{"compound": "Sn2Pb2CdTe5", "space_group": "Imm2, #44", "system": "using the MgPb2Sn2Te5 cell parameters", "method": "PBEsol", "remark": "without LO-TO splitting", "highest phonon wavenumber at q = 0 (without LO–TO splitting) [cm^-1]": 121}
{"compound": "Ga5RuSc", "space_group": "P4/mmm, #123", "method": "PBEsol", "remark": "without LO-TO splitting", "highest phonon wavenumber at q = 0 (without LO–TO splitting) [cm^-1]": 277}
{"compound": "Cd5MgS4Te2", "space_group": "P1, #1", "method": "r2SCAN", "remark": "without LO-TO splitting", "highest phonon wavenumber at q = 0 (without LO–TO splitting) [cm^-1]": 332}
{"compound": "Cs2Ca2SbBi", "space_group": "P4mm, #99", "method": "r2SCAN", "remark": "without LO-TO splitting", "highest phonon wavenumber at q = 0 (without LO–TO splitting) [cm^-1]": 189}
{"compound": "Mo4Nb", "space_group": "R-3m, #166", "method": "PBEsol", "remark": "without LO-TO splitting", "highest phonon wavenumber at q = 0 (without LO–TO splitting) [cm^-1]": 251}
{"compound": "B5P2As2Sb", "space_group": "R3m, #160", "method": "PBEsol", "remark": "without LO-TO splitting", "highest phonon wavenumber at q = 0 (without LO–TO splitting) [cm^-1]": 794}
{"compound": "Mg3ZnSeTe3", "space_group": "Cm", "system": "+1.5% biaxial strain in the (100) plane", "method": "PBEsol", "remark": "without LO-TO splitting", "highest phonon wavenumber at q = 0 (without LO–TO splitting) [cm^-1]": 283}
{"compound": "Pb3As4", "space_group": "P-43m", "method": "rev-vdW-DF2", "remark": "without LO-TO splitting", "highest phonon wavenumber at q = 0 (without LO–TO splitting) [cm^-1]": 167}
{"compound": "Ba3SrGe2Te8", "space_group": "Pm", "method": "PBEsol", "remark": "without LO-TO splitting", "highest phonon wavenumber at q = 0 (without LO–TO splitting) [cm^-1]": 234}
{"compound": "PtIr", "space_group": "Pmma, #51", "system": "using the CoPt cell parameters", "method": "MACE-MPA-0 (machine-learned potential)", "remark": "without LO-TO splitting", "highest phonon wavenumber at q = 0 (without LO–TO splitting) [cm^-1]": 264}
{"compound": "Al2ZnTa", "space_group": "I4/mmm, #139", "method": "SevenNet-l3i5 (machine-learned potential)", "remark": "without LO-TO splitting", "highest phonon wavenumber at q = 0 (without LO–TO splitting) [cm^-1]": 337}
{"compound": "Al3MgBa", "space_group": "I-4m2, #119", "system": "+2% axial strain along [100] at fixed cross-section", "method": "r2SCAN", "remark": "without LO-TO splitting", "highest phonon wavenumber at q = 0 (without LO–TO splitting) [cm^-1]": 303}